Simulation summary

| Crystal | Space group | System | lab value | Theory | ρ(300 K) [μΩ-cm] |
|---|---|---|---|---|---|
| Ta2TiCN2 | No. 40 | - | - | DFT (PBEsol) | 94.2 |
| Pd2AuCu | No. 123 | - | - | DFT (r2SCAN) | 3.1 |
| BaAgAl2Si | No. 44 | on the lattice of BaMgAl2Si | - | DFT (PBEsol) | 28.8 |
| CaPt2Zn3 | P6/mmm | - | - | DFT (PBEsol) | 9.2 |
| Ta6C5 | No. 12 | - | - | DFT (r2SCAN) | 34.6 |
| MgTiNi4 | No. 216 | - | - | DFT (PBEsol) | 33.2 |
| LaPdGa5 | No. 123 | - | - | DFT (PBEsol) | 25.4 |
| Ir2NiSi6 | P-3m1 | on the lattice of Co2NiSi6 | - | DFT (PBEsol) | 18.5 |
| VWAl | Cmcm | - | - | DFT (r2SCAN) | 14.5 |
| Ga2TeSe | R-3m | +4.5% shear strain between [11-20] and [1-100] | - | DFT (PBEsol) | 20.9 |
| HfNb3V2N6 | No. 156 | - | - | DFT (PBEsol) | 29.4 |
| PtAu | No. 129 | - | Au0.5Pt0.5 (alloy): resistivity = 43.5 μΩ cm (quenched single-phase solid solution, approximate maximum near 50% Au) | DFT (PBEsol) | 10.1 |